DFT results

## BO₂PS₂ [C2]
LDA results
remark: doubtful: the cell and its end members may not have kept one structure
energy of mixing from BPO4 and BPS4 in the I-4 structure: 151.0 meV/atom

## Heusler Ni₂SnV
GGA-PBE results
calculated band gap: 0.00 eV

## CuO [P6₃mc]
LDA results
density of states within about 0.4 eV of the Fermi level: 1.097 states/eV per atom

## (010)-oriented HfO₄Sn surface [P2₁/m], 3.5 Å slab
GGA-PBEsol results
mean distance to the nearest neighbour: 1.983 Å
distance between the film's outermost nuclei: 2.899 Å
shortest distance between two atoms: 1.936 Å

## Al2GeSiO7 [Cm], (010) surface, 3.9 Å film
GGA-PBEsol results
remark: doubtful: the cell's symmetry or starting geometry may have kept it from a lower structure
surface energy: 2.20 J/m²

## S₂Se₃TeZn₆ [P3m1], point defect Sb_Se (site 1 of 3), site fraction 1/9
GGA-PBEsol results
remark: doubtful
net spin moment of the cell: 0.250 μB
largest spin moment on one atom: 0.047 μB

## ClK, (110) slab, thickness ≈ 9 Å
PBEsol+D3(BJ) results
calculated band gap: 4.48 eV

## (010)-oriented GaInSb₂ surface [Cm], 8.6 Å slab
PET-OMat-S (machine-learned potential) results
surface energy: 0.25 J/m²

## Ti3Co2NiSi3 [Amm2], (110) surface, 5.2 Å film
r²SCAN results
density of states within about 0.2 eV of the Fermi level: 0.877 states/eV per atom

## In5P2As2Sb [I-4m2], (100) surface, 4.3 Å film
GGA-PBEsol results
ionization energy: 4.82 eV

## ClLi₄N [R-3m]
revPBE results
calculated band gap: 1.77 eV

## (010)-oriented Ge₂RbRu₂ surface [Fddd], 10.6 Å slab
optB88-vdW results
work function: 3.39 eV

## PPbTe₃ [R-3], two-dimensional crystal, 2L
r2SCAN+rVV10 results
ionization energy: 5.32 eV

## GaInO₃ [R32]
PBE0@PBE results
calculated band gap: 3.92 eV
experiment: GaInO3 (β-Ga2O3 type, C2/m): band gap 3.3 eV (approximate)

## (11-20)-oriented AlGaInP₃ surface [P3m1], 5.9 Å slab
r2SCAN+D3(BJ)-ATM results
electron affinity: 4.79 eV

## GeO₈Si₂Sn [P2/m]
GGA-PBEsol results
mean distance from Si to its 6 nearest neighbours: 1.814 Å
mean distance from Sn to its 6 nearest neighbours: 2.024 Å